## Cu2Ni2Co (space group R3m), under biaxial strain of -0.5% in the (0001) plane
PBE results
density of states within about 0.2 eV of the Fermi level: 0.969 states/eV per atom
spin polarisation near the Fermi level: -61.43 %
largest spin moment on one atom: 1.649 μB
energy relative to the unstrained cell: 0.658 meV/atom
mean in-plane stress, positive in tension: -1.928 GPa

## B19 IrW, +3.38% shear deformation between [001] and [010]
LDA results
density of states within about 0.2 eV of the Fermi level: 0.626 states/eV per atom
mean Fermi velocity: 5.699 10⁵ m/s

## FeVS2Se2 (space group P-6m2)
r2SCAN+rVV10 results
density of states within about 0.2 eV of the Fermi level: 0.323 states/eV per atom
spin polarisation near the Fermi level: -20.05 %
largest spin moment on one atom: 1.945 μB

## Hg2TiO4 (space group I4/mmm)
WC results
density of states within about 0.2 eV of the Fermi level: 0.044 states/eV per atom

## RuCuHg2 (space group P4/mmm)
PBE results
density of states within about 0.2 eV of the Fermi level: 0.710 states/eV per atom
mean Fermi velocity: 3.978 10⁵ m/s
spin polarisation near the Fermi level: -49.73 %
largest spin moment on one atom: 1.037 μB

## CoSc3B2C2 (space group Imm2), biaxially strained by +1% in the (010) plane, cell otherwise fixed
PBEsol results
density of states within about 0.2 eV of the Fermi level: 0.650 states/eV per atom
energy relative to the unstrained cell: 2.412 meV/atom
mean in-plane stress, positive in tension: 3.409 GPa

## ThSbSe (space group P4/nmm)
r2SCAN results
density of states within about 0.2 eV of the Fermi level: 0.435 states/eV per atom

## Ti3WC4 (space group R-3m)
revPBE results
density of states within about 0.2 eV of the Fermi level: 0.264 states/eV per atom